DFT results

When a (0001)-oriented surface of Zn2Pt3Ti2 [R-3m, No. 166] (13.2 Å slab) is calculated with optPBE-vdW, the DOS near E_F (about ±0.2 eV) is 0.505 states/eV per atom.

We ran BEEF-vdW on a (10-11)-oriented surface of Cu2Ir3 [R-3m, No. 166] (4.6 Å slab) (remark: doubtful: the cells may differ in a second way, such as a distortion that only some of them made, so their differences needn't come from the stated change) and found that its E_vac − E_F is 5.27 eV.

We ran GAM on Bi2InAu3 [Cmcm, No. 63] (remark: doubtful: it includes the strain energy of another functional's geometry) and found that its formation energy per atom is 0.08 eV/atom.

When the (010) surface of YScMn2CSi2 [Cm] (7.4 Å film) is calculated with r2SCAN+rVV10, the E_vac − E_F is 3.96 eV.

We ran LDA on the V_P⁰ defect (site 1 of 2) in P2S7 [P-1, No. 2] (P-rich case, periodic cell with 36 atoms) (remark: doubtful: it includes the strain energy of another functional's geometry) and found that its energy of formation is 1.79 eV.

We ran LDA on the (101) surface of Cr3B2 [P4/mbm] (5.1 Å film) and found that its DOS near E_F (about ±0.2 eV) is 0.904 states/eV per atom, its near-E_F spin polarization is 5.44 % and its largest atomic spin magnetic moment is 0.633 μB.

When the V_As⁰ defect in B6N3P2As [P3m1, No. 156] (48 atoms per supercell, pure elements as reference) is calculated with r2SCAN+SOC (remark: doubtful: it includes the strain energy of another functional's geometry), the energy of formation is 2.24 eV.

We ran r2SCAN+D3(BJ)-ATM on Se substituting for Br in Fr4ClBr3 [Pm-3m] (1 in 12) and found that its total spin magnetic moment of the cell is 1 μB and its largest atomic spin magnetic moment is 0.857 μB.

When the Be_Si defect in YSi2 [P6/mmm, No. 191] (1 in every 16 substituted) is calculated with HSE06, the substitutional energy is -0.91 eV.

When a (110)-oriented surface of ZnPb3STe3 [Amm2, No. 38] (10.3 Å slab) is calculated with PBEsol, the surface energy σ is 0.39 J/m^2.

We ran r2SCAN+SOC on Zn9Au2Ca3 [C2/m, No. 12] and found that its DOS near E_F (about ±0.4 eV) is 0.366 states/eV per atom.

We ran r²SCAN on a (11-20)-oriented surface of MoGeO2 [R-3m, No. 166] (4.2 Å slab) and found that its E_vac − E_F is 3.80 eV.

We ran rVV10 on the Ni_Co defect in Co4RhTa [F-43m, No. 216] (1 in every 16 substituted) and found that its DOS near E_F (about ±0.4 eV) is 1.377 states/eV per atom, its near-E_F spin polarization is -53.94 % and its largest atomic spin magnetic moment is 1.439 μB.

When Ti2GeO6 [C2/c, No. 15] is calculated with PBEsol (remark: without LO-TO splitting), the highest Γ-point phonon frequency is 987 cm⁻¹.

When a (100)-oriented surface of WCo2Si2 [I4/mmm, No. 139] (5.3 Å slab) is calculated with HSE12s, the theoretical band gap is 0.00 eV.

When the V_Nb⁰ defect (site 3 of 4) in Nb4Ta2C3 [Cm, No. 8] (supercell of 27 atoms) is calculated with r²SCAN, the mean radial displacement of the defect's first coordination shell (positive outward) is 0.097 angstrom and the maximum host-atom displacement is 0.101 angstrom.

We ran evGW0@r2SCAN on a sheet of NaAlP2Se6 and found that its theoretical largest energy gap near the Fermi level is 4.319 eV and its theoretical energy of the lowest unoccupied state relative to the highest occupied state is 4.319 eV.

We ran HISS on the (10-10) surface of BaMgAu2Zn2 [P-3m1] (7.8 Å film) and found that its E_vac − E_F is 2.82 eV.

We ran PBEsol on the Si_C defect (next to 3 Ta and 3 Zr) in TaZr2C2N [P3m1, No. 156] (1 in every 8 substituted) and found that its substitutional energy is 3.25 eV.

When C substituting for Ga in hexagonal YGaO3 [P63cm] (1 in 6) is calculated with SevenNet-0 (machine-learned potential), the substitutional energy is 3.69 eV.

When a neutral Sb-on-Al antisite (next to 4 Sb) in Al5P2Sb3 [Imm2] (30-atom cell) is calculated with HSE06, the theoretical largest energy gap near the Fermi level is 0.409 eV and the theoretical energy of the lowest unoccupied state relative to the highest occupied state is 0.237 eV.

When Zn4NiPtScLa [Amm2, No. 38] is calculated with HISS, the DOS near E_F (about ±0.4 eV) is 0.371 states/eV per atom and the energy of mixing ΔE_mix (reference states: La2PtNiZn4 and Sc2PtNiZn4, both in space group Amm2) is 50.59 meV/atom.

When MnTe2S6 [C2/m, No. 12] is calculated with rVV10, the V/N is 23.3 Å3/atom.

We ran HSE06 on a (11-20)-oriented surface of SnInTi4C2 [P-6m2, No. 187] (4.7 Å slab) and found that its DOS near E_F (about ±0.2 eV) is 0.495 states/eV per atom.

We ran HSE06 on W substituting for Nb in NbAsTe [C2/m] (1 in 10) and found that its DOS near E_F (about ±0.4 eV) is 0.446 states/eV per atom.

We ran rMS-RPBEl on the Ni_Fe defect in B2 FeSi (1 in every 16 substituted) (remark: doubtful: the average over energy may be far from the value at the Fermi level itself, and can even change the other way) and found that its DOS near E_F (about ±0.4 eV) is 0.358 states/eV per atom.

When a two-dimensional structure of Mo2TaS3Se3 [Cm, No. 8] (2L) is calculated with r2SCAN-L (remark: doubtful), the E_vac − E_F is 5.57 eV.

We ran LDA on NiCuTi6 [P4/mmm, No. 123] (remark: doubtful: it includes the strain energy of another functional's geometry) and found that its energy of mixing ΔE_mix (reference states: Ti3Cu and Ti3Ni, both in space group P4/mmm) is 10.73 meV/atom.

When a two-dimensional structure of InAuTe2 [Pccm, No. 49] (1-layer slab) is calculated with rVV10, the energy of cleavage is 0.39 J/m^2.

When hexagonal LaH3O3 [P63/m, No. 176] is calculated with r²SCAN, the lattice parameter a is 6.552 angstrom and the unit-cell parameter c is 3.840 angstrom. Experiment gives it a = 6.52, c = 3.86 Å (hexagonal).

When Ti substituting for Cd in CdP2 [Pna21] (1 in 8) is calculated with LDA (remark: doubtful: it includes the strain energy of another functional's geometry), the substitutional energy is 0.66 eV.

We ran LDA on the Ga_Ge defect (site 2 of 4) in Sn3Ge4 [R-3m, No. 166] (1 in every 24 substituted) and found that its DOS near E_F (about ±0.4 eV) is 0.119 states/eV per atom.